{"formula": "TaNb3N4", "sg": "Imm2", "case": "+1.2% biaxial strain in the (001) plane", "xc": "MACE-MPA-0 (machine-learned potential)", "E_strained − E_unstrained [meV atom⁻¹]": 6.332, "average in-plane stress (tensile positive) [GPa]": 7.729}